We ran r²SCAN on a film with its surfaces parallel to the (11-20) planes of C3Nb2Ta2 (around 8 Å in thickness, indices relative to the ordered structure's axes, outermost Ta exchanged for W) and found that its E_vac − EF is 3.96 eV.

When CdKSnTe4Tl (010) (I222) (slab thickness = 4.2 Å) is calculated with PBEsol, the calculated Eg is 0.83 eV.

When Ag2CdGeSe2Te2 (Fmm2) is calculated with HISS+SOC, the calculated Eg is 0.62 eV.

We ran HSE06 on AuCu2 (I4_1/amd) (remark: doubtful: it includes the strain energy of another functional's geometry) and found that its E_f is -0.07 eV/atom.

We ran HSEsol on PoHgSe2 (C2/m) and found that its calculated Eg is 0.85 eV.

We ran PBEsol on a neutral germanium vacancy (V_{Ge}) (next to 1 Si and 3 Sn) in ordered Sn0.4Ge0.2Si0.4 (P1) (30-atom simulation cell, with respect to the elemental phases) (remark: doubtful) and found that its E_f is 1.81 eV.

When a neutral germanium-on-titanium antisite (Ge_{Ti}) in GeHfTi (P4/nmm) (cell size N_atoms = 24) is calculated with HISS, the DOS within ~0.4 eV of EF is 0.422 states/eV per atom.

We ran optPBE-vdW on BiCeOS2 (P4/nmm) (remark: doubtful: it includes the strain energy of another functional's geometry) and found that its E_f is -1.88 eV/atom.